HSE06 + one-dimensional multiphonon theory gives a vacancy of Ga next to a vacancy of O in InGaZnO4 (P2/m) (with its cations ordered, on the O site with 2 Ga + 2 Zn neighbours at a mean 1.99 Å, net spin 1 μB at charge +2 and 2 μB at charge +1, in a metastable form at charge +2) (remark: may be a broken-symmetry spin state; one charge is never the lowest (negative U); other routes probably dominate; such values missed their lab check badly, and real capture can be far faster) a direct multiphonon capture cross-section at 450 K (hole capture at charge +1) of 3.5e-21 cm², a direct multiphonon capture coefficient at 300 K (hole capture at charge +1) of 4e-15 cm³/s and an activation energy of the capture cross-section near 300 K (hole capture at charge +1) of 0.14 eV.